- wurtzite lithium iodide, applied [112̄0]–[0001] shear of +1.5%: DFT (r2SCAN) longest I bond length in the first coordination shell 2.775 angstrom